Simulation summary

crystal  functional  remark  result
polar orthorhombic hafnia-type HfO2(210)/CuAu(101) interface  r2SCAN+rVV10 with HSE06 band edges  -  n-SBH 2.92 eV
Zr5Ge3/InP(110) Schottky junction  r2SCAN with HSE06 band edges  this method failed its lab check  n-SBH 0.17 eV; p-SBH 1.17 eV